monoclinic Pb8SeTe7 (space group C2/m), uniaxial strain ε = +0.8% along [010]
functional: PET-MAD-S 1.6 (machine-learned potential)
E_strain: 0.236 meV per atom
uniaxial stress (+ tensile, − compressive): 0.273 GPa